Simulation summary

[DD-RSH-CAM with spin-orbit coupling] Ca2Cd2P2Se (R-3m, No. 166): theoretical DD-RSH-CAM direct–fundamental gap difference E_g,dir − E_g = 0.00 eV